Formula, Space group, Case, Theory, Remark, Result
Sn3TeSeS, P21/m, electrons, HSE06 with spin–orbit coupling, -, 900 K Seebeck coefficient when doped to 1e+18 carriers per cubic centimeter -237 uV/K; 900 K Seebeck coefficient when doped to 1e+19 carriers per cubic centimeter -282 uV/K; 900 K Seebeck coefficient when doped to 1e+20 carriers per cubic centimeter -136 uV/K
CaMnO₂, Pmmn, T/K = 300, r2SCAN+U, -, phonon thermal conductivity (κph) 4.7 W m-1 K-1; isotopically pure lattice thermal conductivity 4.7 W m-1 K-1; lattice thermal conductivity κL for 100 nm grains 3.3 W m-1 K-1; phonon thermal diffusivity Dph 1.6 mm²/s; isochoric volumetric heat capacity 2.86 MJ/(m³ K); heat-capacity-weighted anharmonic linewidth (% of frequency) 6.1
NiAs-type NiSb, -, -, r2SCAN, -, Eliashberg coupling constant λ 0.28; relative contribution of the three lowest phonon branches to λ 42 %; critical temperature for superconductivity 0.00 K; anisotropic Tc 0.00 K; phonon-enhanced Sommerfeld coefficient 2.4 mJ/(K² mol of formula units); total DOS at the Fermi level (both spins) 0.41 per eV per atom
Ge5Te6, R-3m, -, r2SCAN+rVV10, -, F_vib(50 K) 18 meV/atom; F_vib(100 K) 11 meV/atom; F_vib(200 K) -18 meV/atom; F_vib(298 K) -59 meV/atom; F_vib(600 K) -228 meV/atom; F_vib(1000 K) -513 meV/atom
NiAsO₄, I4₁md, T/K = 600, r2SCAN+U, -, phonon frequency below which 50% of the heat is carried for a grain size of 100 nm 141 1/cm; phonon frequency below which 90% of the heat is carried for a grain size of 100 nm 383 1/cm
CaBiSe₂F, P4/nmm, -, r2SCAN+rVV10, -, F_vib(50 K) 27 meV/atom; F_vib(100 K) 21 meV/atom; F_vib(200 K) -2 meV/atom; F_vib(298 K) -36 meV/atom; F_vib(600 K) -183 meV/atom; F_vib(1000 K) -439 meV/atom
arsenopyrite-type FeAsSe, -, -, r2SCAN with spin–orbit coupling, "The undoped crystal's own electrons and holes change the coefficient by 10 μV/K or more up to 10¹⁹ per cm³ at 600 K and up to 10²⁰ at 900 K, and the second set's often at heavier doping and lower temperature too. Those values, of which some even have their sign reversed, hang on the gap, and on giving electrons and holes the same relaxation time. r2SCAN usually makes a gap too narrow", intrinsic Seebeck coefficient at 300 K 52 uV/K; intrinsic Seebeck coefficient at 600 K -33 uV/K; intrinsic Seebeck coefficient at 900 K -90 uV/K
K₄GeO₄, P1̄, conduction-band electrons, r2SCAN with spin–orbit coupling, -, 600 K Seebeck coefficient when doped to 1e+18 carriers per cubic centimeter -485 uV/K; 600 K Seebeck coefficient when doped to 1e+19 carriers per cubic centimeter -289 uV/K; 600 K Seebeck coefficient when doped to 1e+20 carriers per cubic centimeter -118 uV/K
CuHg₂AlSe₄, I4̄, -, r2SCAN with spin–orbit coupling, "The undoped crystal's own electrons and holes change the coefficient by 10 μV/K or more up to 10¹⁸ per cm³ at 300 K, up to 10¹⁹ at 600 K and up to 10²⁰ at 900 K, and the second set's often at heavier doping and lower temperature too. Those values, of which some even have their sign reversed, hang on the gap, and on giving electrons and holes the same relaxation time. r2SCAN usually makes a gap too narrow. HSE06 gives these bands a gap of 0.82 eV", "intrinsic σ/τ along the a axis at 300 K 0.094 ×10¹⁸ per Ω m s; intrinsic σ/τ along the a axis at 600 K 0.79 ×10¹⁸ per Ω m s; intrinsic σ/τ along the a axis at 900 K 2.0 ×10¹⁸ per Ω m s; σc/τ (undoped, 300 K) 0.077 ×10¹⁸ per Ω m s; σc/τ (undoped, 600 K) 0.66 ×10¹⁸ per Ω m s; σc/τ (undoped, 900 K) 1.7 ×10¹⁸ per Ω m s"
Ge₄SeS₃, Pm, -, r2SCAN with spin–orbit coupling, "The undoped crystal's own electrons and holes change the coefficient by 10 μV/K or more up to 10¹⁹ per cm³ at 900 K, and the second set's often at heavier doping and lower temperature too. Those values hang on the gap, and on giving electrons and holes the same relaxation time. r2SCAN usually makes a gap too narrow. HSE06 gives these bands a gap of 1.05 eV", intrinsic Seebeck coefficient at 600 K -47 uV/K; intrinsic Seebeck coefficient at 900 K -22 uV/K
Ca6Ge2NF, Fm-3m, -, r2SCAN with spin–orbit coupling, "The undoped crystal's own electrons and holes change the coefficient by 10 μV/K or more up to 10¹⁸ per cm³ at 600 K and up to 10¹⁹ at 900 K, and the second set's often at heavier doping and lower temperature too. Those values hang on the gap, and on giving electrons and holes the same relaxation time. r2SCAN usually makes a gap too narrow. HSE06 gives these bands a gap of 0.66 eV", intrinsic carrier concentration at 300 K 2.2e+15 cm^-3; intrinsic carrier concentration at 600 K 3.8e+17 cm^-3; intrinsic carrier concentration at 900 K 3.1e+18 cm^-3
Ag₂AuAlF₆, C2/m, holes, HSE06 with spin–orbit coupling, -, 300 K Seebeck coefficient when doped to 1e+18 carriers per cubic centimeter 776 uV/K; 300 K Seebeck coefficient when doped to 1e+19 carriers per cubic centimeter 577 uV/K; 300 K Seebeck coefficient when doped to 1e+20 carriers per cubic centimeter 380 uV/K; 300 K Seebeck coefficient when doped to 1e+21 carriers per cubic centimeter 190 uV/K
CrW₃S₈, P6̄m2, T/K = 600, r2SCAN+rVV10, "metallic, and in good metals electrons carry most of the heat; the lattice part leaves out scattering by electrons, so may be too high", phonon thermal conductivity (κph) 51 W m-1 K-1; isotopically pure lattice thermal conductivity 57 W m-1 K-1; lattice thermal conductivity κL for 100 nm grains 21 W m-1 K-1; phonon thermal diffusivity Dph 23 mm²/s; isochoric volumetric heat capacity 2.21 MJ/(m³ K); heat-capacity-weighted anharmonic linewidth (% of frequency) 0.49
Cs₂Ni₃S₄, Fmmm, T/K = 300, r2SCAN, -, "v_median of heat carriers along the axis of largest κ 1.7 km s⁻¹; median phonon lifetime (heat-carrying modes, κ_max direction) 5.8 ps"
GaAlP₂, R3m, -, r2SCAN, -, (∂Eg/∂T)_V at 300 K -0.34 meV/K; electron-phonon zero-point renormalization of the band gap (fixed lattice) -83 meV; fixed-lattice el-ph ΔEg(300 K) including ZPR -149 meV
BaSiN2, Cmce, at 300 K, r2SCAN, -, phonon thermal conductivity along the a axis 10 W m-1 K-1; lattice thermal conductivity along the b axis 3.8 W m-1 K-1; c-axis lattice thermal conductivity 9.1 W m-1 K-1